DFT results

Compound & Space group & System & Method & Remark & Result & expt. \\
\hline
BAl$_2$As$_2$Sb & Imm2 & (100) surface plane, film thickness 5.8 Å & TPSS & - & CBM depth below vacuum 5.05 eV & - \\
A15 Nb$_3$Ge & - & bismuth-on-germanium substitution, site fraction 1/8 & rev-vdW-DF2 & doubtful & density of states within about 0.4 eV of the Fermi energy 0.975 states/eV per atom & - \\
AlCl3 & C2/m & - & GW (G0W0 from PBE) & - & theoretical E$_{gap}$ 7.88 eV & - \\
In3GaTe2Se2 & Cm & - & HSE06 hybrid DFT & - & theoretical lowest direct band-gap energy E$_{dir}$ 0.644 eV & - \\
Sn$_4$S$_3$O & - & free-standing 2D crystal & DFT (PBE) & doubtful: it includes the strain energy of another functional's geometry & E$_{mix}$ (reference: SnO and SnS sheets of the same type) 40.83 meV/atom & - \\
Re3MoO12 & P4/mmm & - & DFT-LDA & - & density of states within about 0.4 eV of the Fermi energy 0.203 states/eV per atom & - \\
NiCoPtAl$_3$ & P4mm & (110) surface plane, film thickness 4.1 Å & DFT (PBE) & - & mean nearest-neighbour distance 2.487 angstrom; film thickness measured between the outermost atomic centers 2.216 angstrom; smallest interatomic separation 2.458 angstrom & - \\
LaNi2B2C & I4/mmm & neutral C vacancy, 30-atom cell & DFT (PBE) & - & density of states within about 0.4 eV of the Fermi energy 0.437 states/eV per atom & - \\
alpha-CsCl & - & - & DFT (PBEsol) & - & unit-cell parameter a 4.071 angstrom; density ρ 4.144 g cm⁻³; mean nearest-neighbour distance 3.525 angstrom; Cl–neighbour distance averaged over the 8 closest atoms 3.525 angstrom & a = 4.11 Å (CsCl type), density = 3.988 g/cm³ (single crystal, 298 K) \\
NaSbN$_2$ & I-42d & - & DFT (PBEsol) & - & bulk elastic modulus 66 GPa & - \\
MoTe$_4$Br & P-1 & - & r²SCAN+D3(BJ) & - & unit-cell parameter a 6.850 angstrom; unit cell dimension b 7.884 angstrom; c-axis lattice parameter 7.927 angstrom & - \\
Pb$_2$TeS & R-3m & selenium-on-sulfur substitution, biaxial ε$_∥$ = -1.5% in (0001) ({111} in cubic indices), 1/7 substitution & MACE-MPA-0 (machine-learned potential) & - & energy of substitution -0.08 eV & - \\
BeSnAs$_2$ & R3m & indium-on-tin substitution, site fraction 1/7 & PET-MAD-S 1.6 (machine-learned potential) & - & energy of substitution -0.23 eV & - \\
TiSiO$_4$ & P2 & - & rigid-ion Morse (force field) & - & volume 15.5 Å³/atom & - \\
Ca$_3$CoTiO$_6$ & R-3c & - & CHGNet 0.3.0 (machine-learned potential) & - & bulk elastic modulus 103 GPa & - \\
Li$_2$TaNbO$_6$ & R3 & sodium-on-lithium substitution (site 1 of 2), site fraction 1/8 & DFT (PBE) & - & energy of substitution 0.74 eV & - \\
TaSiC$_2$ & R3m & - & DFT (PBEsol) & - & density of states within about 0.2 eV of the Fermi energy 0.385 states/eV per atom; average v$_F$ 3.735 10⁵ m/s & - \\
AlGa$_2$B$_3$N$_6$ & Cm & - & mBJ & - & hole effective mass (harmonic mean over directions) 0.707 m₀ & - \\
MgZnCl4 & P2/m & - & PBE+D3 & - & conduction-band effective mass 0.47 m₀ & - \\
cubic AlP & - & (110) surface plane, film thickness 5.8 Å & r2SCAN meta-GGA & - & CBM depth below vacuum 5.07 eV & - \\
FePt & R-3m & (11-20) surface plane, film thickness 8.1 Å & DFT (PBEsol) & - & specific surface energy 2.34 J/m² & - \\
Zr2NiZnAl2 & C2/m & (010) surface, 3.8 Å film & DFT (PBEsol) & - & density of states within about 0.2 eV of the Fermi energy 0.986 states/eV per atom & - \\
KCl & - & (110) thin film, thickness: approx. 8 Å & HSE06 hybrid DFT & - & CBM depth below vacuum 1.12 eV & - \\
Fe$_{14}$CoPd & Pm-3m & - & EAM (force field) & - & volume 11.8 Å³/atom & - \\
c-Si & - & (110) surface plane, 3.8-Å-thick slab passivated with hydrogen & HSE06 hybrid DFT & - & theoretical lowest direct band-gap energy E$_{dir}$ 2.877 eV & bulk Si (diamond, Fd-3m): smallest direct gap = 3.4 eV (approximate) \\
Ba2TiPbO6 & Fm-3m & - & DFT (PBEsol) & - & theoretical widest gap in the density of states around E$_F$ 1.589 eV; theoretical HOMO-LUMO gap 1.589 eV & - \\
RuNi6Al7 & P4/mmm & Fe substituting for Ni (site 1 of 3), 16.7% Fe & LDA (VWN) & - & density of states within about 0.4 eV of the Fermi energy 0.511 states/eV per atom & - \\
Mo$_2$Se$_3$Te & P3m1 & nitrogen-on-selenium substitution (site 3 of 3), doped at 1 in 12, biaxially strained by -1.5% in the (0001) plane & PET-OMat-S+D3(BJ) (machine-learned potential) & - & energy of substitution 1.43 eV & - \\
Au4Al7Ga & P-43m & - & SevenNet-l3i5 (machine-learned potential) & - & polycrystalline transverse sound velocity 1.525 km/s; Debye temperature (elastic) 194.0 K & - \\
δ-TiH2 & Fm-3m & - & optB88-vdW & - & heat of formation -0.52 eV/atom & formation enthalpy = -144 kJ/mol, or -0.497 eV/atom (cubic, 298 K) \\
SrZrNb2O8 & C2 & As substituting for O (site 1 of 4), 6.25% As & DFT (PBE) & doubtful & mean shortest interatomic distance from the doping site 1.936 angstrom & - \\
HfTiZr$_2$O$_8$ & C222 & yttrium-on-zirconium substitution, site fraction 1/6 & r2SCAN meta-GGA & - & theoretical widest gap in the density of states around E$_F$ 2.800 eV; theoretical HOMO-LUMO gap 0.680 eV & - \\